(2×1)-reconstructed Si(100) surface with each dimer bearing one H and one OH, the latter always on the same side of the row, and then 1.7 × 10¹⁴ cm⁻² of Cl put in place of OH, recoil ejection of Cl from the surface, kick along the outward normal to the Cl atom, which has 1 Cl-Si bond to the surface and lies 0.10 Å below the highest atom, 1.18 nm² cell at 0 K, one trajectory after a recoil of 5.115 eV | r2SCAN molecular dynamics | magnetization integrated over the atomic spheres of the Cl at 10.3 fs: 0.00 Bohr magnetons | magnetization integrated over the atomic spheres of the Cl at 22.3 fs: 0.00 Bohr magnetons | magnetization integrated over the atomic spheres of the Cl at 34.3 fs: 0.00 Bohr magnetons | magnetization integrated over the atomic spheres of the Cl at 50.8 fs: 0.00 Bohr magnetons | magnetization integrated over the atomic spheres of the Cl at 70.3 fs: 0.37 Bohr magnetons
surface obtained by adding 1.4 Cl atoms per nm² to the bare (100) face of TiN, recoil ejection of Cl from the surface, kick along the outward normal to the Cl atom, which has 1 Cl-Ti bond to the surface and is outermost, 0.71 nm² cell at 0 K, one trajectory after a recoil of 4.477 eV | r2SCAN molecular dynamics (remark: the fragment may still share charge with the slab where its flight was stopped) | magnetization integrated over the atomic spheres of the Cl at 10.5 fs: 0.00 Bohr magnetons | magnetization integrated over the atomic spheres of the Cl at 22.88 fs: 0.00 Bohr magnetons | magnetization integrated over the atomic spheres of the Cl at 37.06 fs: 0.00 Bohr magnetons | magnetization integrated over the atomic spheres of the Cl at 50.33 fs: 0.00 Bohr magnetons | magnetization integrated over the atomic spheres of the Cl at 67.17 fs: 0.00 Bohr magnetons
initially bare W(110), then modified (added Cl: 7.1 per nm²), recoil ejection of Cl from the surface, kick along the outward normal to the Cl atom, which has 3 Cl-W bonds to the surface and is outermost, 0.85 nm² cell at 0 K, one trajectory after a recoil of 4.3 eV | r2SCAN molecular dynamics (remark: the fragment may still share charge with the slab where its flight was stopped) | magnetization integrated over the atomic spheres of the Cl at 10.65 fs: 0.00 Bohr magnetons | magnetization integrated over the atomic spheres of the Cl at 23.43 fs: 0.00 Bohr magnetons | magnetization integrated over the atomic spheres of the Cl at 38.42 fs: 0.00 Bohr magnetons | magnetization integrated over the atomic spheres of the Cl at 53.03 fs: 0.00 Bohr magnetons | magnetization integrated over the atomic spheres of the Cl at 73.34 fs: 0.24 Bohr magnetons | magnetization integrated over the atomic spheres of the Cl at 96.33 fs: 0.33 Bohr magnetons
Cu(100), with half a layer of Cl in fourfold hollows (c(2×2)), recoil ejection of Cl from the surface, kick along the outward normal to the Cl atom, which has 4 Cl-Cu bonds to the surface and is outermost, 1.01 nm² cell at 0 K, one trajectory after a recoil of 3.755 eV | r2SCAN molecular dynamics (remark: the fragment may still share charge with the slab where its flight was stopped) | magnetization integrated over the atomic spheres of the Cl at 13.28 fs: 0.00 Bohr magnetons | magnetization integrated over the atomic spheres of the Cl at 24.74 fs: 0.00 Bohr magnetons | magnetization integrated over the atomic spheres of the Cl at 40.91 fs: 0.00 Bohr magnetons | magnetization integrated over the atomic spheres of the Cl at 60.56 fs: 0.00 Bohr magnetons | magnetization integrated over the atomic spheres of the Cl at 79.95 fs: 0.28 Bohr magnetons | magnetization integrated over the atomic spheres of the Cl at 106.24 fs: 0.36 Bohr magnetons